Compound; Symmetry; Case; experiment; Method; Result
Ba3Sr5Ti8O24; P4/mmm; +1.5% biaxial strain in the (110) plane; -; r2SCAN meta-GGA; "length of lattice vector a 7.920 Å; c lattice constant 8.008 Å; ρ_calc 5.347 g/cm³; mean nearest-neighbour distance 2.117 Å; minimum first-shell coordination distance d_min of Sr 2.736 Å; first-shell Sr bond distance (max.) 2.863 Å"
Ge2 O6 Pb1 Sr1; Fm-3m; -; -; r2SCAN meta-GGA; "length of lattice vector a 7.656 Å; ρ_calc 7.936 g/cm³; mean nearest-neighbour distance 2.072 Å"
La2 S1 Te2; R-3m; -; -; HSE06+D3; "length of lattice vector a 4.470 Å; c lattice constant 30.92 Å; ρ_calc 5.260 g/cm³; mean nearest-neighbour distance 3.090 Å; minimum first-shell coordination distance d_min of La 3.080 Å; first-shell La bond distance (max.) 3.128 Å"
intermetallic Sc₄CoAu₂Ga; R-3m; -; -; r2SCAN meta-GGA; "length of lattice vector a 4.701 Å; c lattice constant 22.84 Å; ρ_calc 8.006 g/cm³; mean nearest-neighbour distance 2.790 Å"
intermetallic WMoCo; Imm2; -; -; DFT (PBEsol); "length of lattice vector a 2.658 Å; unit cell dimension b 3.451 Å; c lattice constant 9.066 Å; ρ_calc 13.52 g/cm³; mean nearest-neighbour distance 2.579 Å"
In2Al3P4Sb; Cm; -; -; r2SCAN meta-GGA; "length of lattice vector a 13.43 Å; unit cell dimension b 4.089 Å; c lattice constant 9.983 Å; ρ_calc 3.854 g/cm³; mean nearest-neighbour distance 2.431 Å; β (conventional cell) 119.0 °"
beta-WB; -; +2.4% biaxial strain in the (001) plane; "WB (oC8, Cmcm): a = 3.19 Å (on the paper's own axes); unstrained WB (β, Cmcm): density = 16 g/cm³"; r2SCAN meta-GGA; "length of lattice vector a 3.237 Å; unit cell dimension b 8.653 Å; c lattice constant 3.035 Å; ρ_calc 15.21 g/cm³; mean nearest-neighbour distance 2.088 Å; minimum first-shell coordination distance d_min of W 2.334 Å"
intermetallic YbPd₂Pt; P4/mmm; -1.6% biaxial strain in the (001) plane; -; r2SCAN meta-GGA; "length of lattice vector a 4.037 Å; ρ_calc 14.45 g/cm³; out-of-plane strain ε_⊥ for the (001) orientation 1.997 %"